| Compound | Space group | Case | Theory | Cell volume per atom [A^3/atom] |
|---|---|---|---|---|
| Ge2O8SiZr | #44 | at 4 GPa | rigid-ion Morse (force field) | 9.9 |